Computed values

We ran MGGAC on TiCr2 in Fd-3m (+2.4% uniaxial strain along [111], other dimensions held) (remark: doubtful: the k-mesh, or the interpolation on it, may be too coarse) and found that its density of states within about 0.2 eV of the Fermi energy is 0.487 states/eV per atom.